Simulation summary

| Compound | Symmetry | System | Method | Remark | Result |
|---|---|---|---|---|---|
| Mg<sub>2</sub>Rh | I4/mmm | - | r2SCAN with spin–orbit coupling + Boltzmann transport | the same calculation in r2SCAN missed its lab check | electron-phonon resistivity at 373 K along [100] 8.94 μΩ cm; ρ<sub>ph</sub> along the c axis at 373 K 6.35 μΩ cm; direction-averaged phonon-limited resistivity at 373 K 7.87 μΩ cm |
| one Sn atom on free-standing monolayer 1T-TiS2 with one S vacancy in the upper face | - | at the transition state for passing through | r2SCAN+rVV10 | - | atom height above the monolayer mid-plane -1.78 angstrom; net atomic charge of Sn from Bader analysis 1.15 e; Hirshfeld atomic spin moment, Sn 0.34 μ_B; net magnetic moment (spin) 2.01 μ_B; nearest-neighbour Sn–S distance 2.37 angstrom; distortion energy of the sheet 4.56 eV |
| indium-doped Si<sub>3</sub>Ge (P-4m2) containing 2.5×10²⁰ cm⁻³ of substitutional In_Ge (2.08% of that sublattice) | - | ordered alloy supercell, periodic charge-neutral doping, pristine r2SCAN lattice constants | DFT-r2SCAN | not checked against measurements | average relative change in lattice parameter for an unconstrained cell 0.082 %; Δc/c upon cell relaxation 0.160 %; strain normal to the c axis if the cell were allowed to relax 0.043 %; dopant lattice expansion coefficient β = (Δa/a)/N 3.28 Å3; computed strain-only band gap change ΔE<sub>g</sub> on doping 0.000 eV |
| the gas-phase ion-pair formation e⁻ + WCl4(OH) → WCl3(OH)⁺ + Cl⁻ + e⁻ | - | - | PBE0-D3(BJ)//ωB97X-D3(BJ) | not checked against measurements | 0 K thermochemical threshold energy 7.31 eV |
| amorphous InGaZnO<sub>4</sub> with a low mass density of 5.53 g cm⁻³ | - | O atom (bonded to 3 In and 1 Zn; 2.37 Å from the defect) at an O vacancy holding one H (charge +1; as H on metal; the missing O was bonded to 3 In and 1 Ga; nearest metals Ga at 1.9 Å, In at 2.3 Å, In at 2.4 Å, In at 2.5 Å and In at 3.0 Å) | LAK on r2SCAN geometries | such values missed their lab check; a learned potential made the glass | ¹⁷O quadrupole coupling constant (C_Q) -1.53 MHz |
| MoOF<sub>4</sub>/B<sub>2</sub>H<sub>6</sub> thermal ALD process for Mo on Mo(110) | - | doses: 10 Pa for 2 s then 100 Pa for 10 s, with 5 s purges | a mean-field microkinetic model on rev-vdW-DF2 (worse than guessing on published processes) | this model missed its lab check; saturation is unsure, as dense layers rebuild the surface; no growth of Mo, with solid MoB2 favoured; that may be false, as this functional puts deposition too far uphill | net Mo gain per ALD cycle at a substrate temperature of 100 °C 0.00 atoms/nm² |
| polar orthorhombic (Pca21) HfO<sub>2</sub> with Si on 6.25% of the cation sites | - | (111) thin film, in-plane biaxial strain 0%, one Hf<sub>30</sub>Si<sub>2</sub>O<sub>64</sub> quasirandom supercell, homogeneous ferroelectric switching along the Pbcm path in which O²⁻ penetrates the cation planes | DFT-r2SCAN | not checked against measurements | energy barrier to polarisation reversal, ΔE<sub>b</sub> 204.4 meV per formula unit; energy difference between the reversed and initial states at fixed dopant positions 0.1 meV per formula unit; spontaneous polarization P<sub>s</sub> (half the switched charge along c) 83.2 μC/cm² |
| Pd on free-standing pristine graphene under +2% biaxial strain (tensile) | - | - | HSE06+rVV10 on r2SCAN+rVV10 geometries | the same calculation in r2SCAN+rVV10 missed its lab check | E<sub>b</sub> at the lowest-energy site, relative to the free atom (positive = bound) 1.31 eV; saddle-point energy for permeation relative to the free atom 9.70 eV |
| bare (111)-oriented Cu<sub>2</sub>O surface | - | ordered monolayer of the carboxylic acid C19H38O2 (R-COOH → RCOO* + H*, R = octadecyl, H* on a surface anion), 4.84 molecules/nm², 3 per cell | BEEF-vdW on rev-vdW-DF2 geometries | this kind of calculation missed its lab check; such changes were mostly too negative; a non-stoichiometric surface may be more stable; not every molecule is bonded to the surface; protons moved, so the layer isn't quite the equation's product; includes a rearrangement of the surface | change in work function after coating, taken as the vacuum-level step with band bending neglected -1.43 eV |
| initially bare monoclinic HfO2(-111), after replacing 3.1 O per nm² by S | - | reaction O(surface) + H2S(g) → S(surface) + H2O(g), 1.31 nm² cell | (RPA+rSE)@PBEsol//r2SCAN+rVV10 | not checked against measurements; rSE may overbind here | coverage-averaged reaction energy, 0 → this coverage 0.09 eV |
| Ru(C<sub>2</sub>H<sub>5</sub>)* + H* -> Ru* + C<sub>2</sub>H<sub>6</sub>* on ruthenium(0001) | - | - | optB88-vdW//rev-vdW-DF2 | this method puts whole depositions too far uphill | reaction energy for separately adsorbed reactants and products 0.26 eV |
| second transition state in the aqueous oxidation of the Si-Ge bond of SiH2(OH)-Ge(GeH3)3 (a cluster model of SiGe) by H2O2 | - | 3 further explicit waters, etchant at 1 mol/L, multistep oxidation; at this point: 2 H transfers | ωB97M-V/SMD//B3LYP-D4 | - | bond order (Wiberg) of the Si–Ge linkage to the departing fragment 0.84; IAO charge on the central Si atom 0.94 e; net atomic charge of the leaving Ge from IAO population analysis -0.20 e |
| the aqueous equilibrium [SnCl3(OH)(H2O)2] + Cl⁻ + H⁺ ⇌ [SnCl4(H2O)2] + H2O | - | - | PBE0-D3(BJ)/SMD//B3LYP-D4 with 12 explicit outer waters | not checked against measurements, and ωB97M-V/SMD's mean absolute error on binding constants is 1.8 log units | logarithm of the equilibrium constant (log_10 K) at 25 °C 0.1 |
| Co(0001) (clean surface) | - | C atom (in C5MoO5; bonded to O and Mo, and to Co of the surface) of reacted Mo(CO)6 (split into C5MoO5 (on Co) and CO (on Co)), adsorbate coverage of 1.19 per nm² | r2SCAN ΔSCF on r2SCAN+rVV10 geometries | not checked against measurements; other products may be lower | chemical shift ΔE<sub>b</sub> of the C 1s photoelectron line after adding the work function of the surface without adsorbates, taking C attached to O and Mo in gas-phase Mo hexacarbonyl as zero -2.77 eV; initial-state part of the C 1s shift (relative to C bonded to O and Mo in gaseous hexacarbonylmolybdenum, after adding the adsorbate-free surface's work function) 0.12 eV; final-state (screening) part of the C 1s shift (relative to C bonded to O and Mo in gaseous hexacarbonylmolybdenum, after adding the adsorbate-free surface's work function) -2.89 eV |
| amorphous 1:3:2 indium-gallium-zinc oxide | - | O atom (bonded to 1 In, 1 Ga and 1 Zn; 3.50 Å from the defect) at interstitial H (charge -1; as a hydroxyl; nearest metals Zn at 2.5 Å, In at 2.7 Å, Ga at 2.8 Å, In at 2.8 Å and In at 3.0 Å) | DFT-r2SCAN | not checked against measurements; a learned potential made the glass; metals trap two of the electrons, and in HSE06 such forms are almost never as stable as charge +1; includes a lasting rearrangement of the glass; without the cell's charged background, about 0.2 eV higher per unit of positive charge; with the core hole its sign may differ | O 1s binding energy shift without final-state effects, relative to the O average in the defect-free film 0.26 eV; initial-state O 1s core-level binding energy shift relative to the same atom in the defect-free structure 0.13 eV |
| reaction cyclo[C(CH2CH3)CH2CH2CHCH]* → EtCpH* + H* on Ir(211) | - | EtCpH: 1-ethylcyclopentadiene | RPBE//rev-vdW-DF2 | not checked against measurements | reaction energy for separately adsorbed reactants and products -0.65 eV |
| dissociation of adsorbed CH<sub>2</sub>C(O)CHC(CH<sub>2</sub>)O into adsorbed CH<sub>2</sub>C(O)CHC(CH)O and H on O-precovered Rh(111) (6.0 O atoms per nm²) | - | 1.01 nm² surface supercell | rev-vdW-DF2 | not checked against measurements | reaction energy for separately adsorbed reactants and products 0.98 eV |
| isolated Ni⁰–Rb⁰ atom pair | - | lowest state found, referenced to the free atoms | scalar-relativistic MP2 | not checked against measurements | V(r = 0.8 Å) 300.0 eV; V(r = 0.9 Å) 173.5 eV; V(r = 1 Å) 103.8 eV; V(r = 1.1 Å) 63.32 eV; V(r = 1.2 Å) 38.58 eV; V(r = 1.3 Å) 23.01 eV |
| gaseous Rh(NH2)(OAc)2 | - | name: bis(acetato)(amido)rhodium | binary-encounter-Bethe (BEB) theory on Hartree-Fock orbitals with an ωB97M-V threshold | not checked against measurements; its ionization threshold is unsure; Hartree-Fock's electronic state may differ from DFT's | σ<sub>ion</sub> (total, electron impact, 10 eV) 0.213 Å²; σ<sub>ion</sub> (total, electron impact, 12 eV) 0.543 Å²; σ<sub>ion</sub> (total, electron impact, 15 eV) 1.74 Å²; σ<sub>ion</sub> (total, electron impact, 20 eV) 5.34 Å²; σ<sub>ion</sub> (total, electron impact, 30 eV) 11.9 Å²; σ<sub>ion</sub> (total, electron impact, 50 eV) 18.2 Å² |
| dissociative electron attachment to gas-phase Ta(O)H yielding O⁻ and TaH | - | - | CCSD(T)//ωB97X-D3(BJ) | not checked against measurements; includes a large, rough spin-orbit shift; a ground state's spin is unsure | 0 K thermochemical threshold energy 6.60 eV |
| amorphous Ga-Zn-O with Ga:Zn = 1:1 | - | Zn atom (bonded to 4 O; 2.94 Å from the defect) at an O vacancy holding one H (charge +1; as H on metal; the missing O was bonded to 2 Ga and 2 Zn; nearest metals Ga at 1.8 Å, Zn at 2.0 Å, Ga at 2.5 Å, Zn at 2.7 Å and Zn at 2.9 Å) | HSE06 on r2SCAN geometries | such values missed their lab check; a learned potential made the glass; the sign means little, as η is near 1 | nuclear quadrupole coupling constant C_Q of ⁶⁷Zn -31.7 MHz |
| Nb at the coincidence interface of Mo(110) with Ru(0001) | - | one solute atom per 1.05 nm², matched at 15:16 surface cells, rotated by 24.7°, Ru strained by 3% and 0.9% | DFT-PBEsol | the same calculation in r2SCAN missed its lab check; an idealized interface, with no sites tried inside the Ru | Rice-Wang embrittlement energy per solute atom, signed negative for embrittlers and positive for cohesion enhancers, solute ending up on the Mo fracture surface -0.07 eV |
| AlN(0001) with three NH<sub>2</sub> and one NH<sub>3</sub> per four surface Al atoms (one adsorbate on each) | - | band of the antisymmetric N-H stretch of weakly hydrogen-bonded NH2 bonded to Al (6 modes per cell), 1.0 nm² supercell | DFT-PBEsol | the slab has an unscreened polarization field | intensity-weighted band centre (harmonic) 3466 1/cm |
| 5-layer stack of WS2 in AbA BcB CbC BcB CbC stacking | - | stacking sequence read from the bottom up, capital letters denote anions | optB86b-vdW | not checked against measurements | difference in mean electrostatic potential at the atomic sites (layer 2 minus layer 1, counted from the bottom) -49.8 mV; difference in mean electrostatic potential at the atomic sites (layer 3 minus layer 2, counted from the bottom) -0.8 mV; difference in mean electrostatic potential at the atomic sites (layer 4 minus layer 3, counted from the bottom) -0.1 mV; difference in mean electrostatic potential at the atomic sites (layer 5 minus layer 4, counted from the bottom) -7.2 mV |